Formula	Space group	Functional	Result
NdVGe3	P63/mmc	DFT-r2SCAN	ε<sub>2</sub> at 0.5 eV excluding the intraband (Drude) term 15; ε<sub>2</sub> at 0.75 eV excluding the intraband (Drude) term 8.6; ε<sub>2</sub> at 1 eV excluding the intraband (Drude) term 17; ε<sub>2</sub> at 1.25 eV excluding the intraband (Drude) term 31; ε<sub>2</sub> at 1.5 eV excluding the intraband (Drude) term 26; ε<sub>2</sub> at 2 eV excluding the intraband (Drude) term 31
Na₃ThI₇	Cm	r2SCAN+rVV10	mean Bader basin volume V<sub>Bader</sub> of Na 10.7 Å³; mean Bader basin volume V<sub>Bader</sub> of Th 23.4 Å³; mean Bader basin volume V<sub>Bader</sub> of I 53.2 Å³
(NH<sub>4</sub>)<sub>2</sub>OsBr<sub>6</sub>	No. 139	r2SCAN+rVV10 shifted to the HSE06 gap	ordinary refractive index at 589 nm 2.28; refractive index n in the crystallographic c direction at λ = 589 nm 2.56
Ca<sub>2</sub>Pd<sub>5</sub>Bi	No. 107	DFT-r2SCAN	K<sub>0</sub> 80 GPa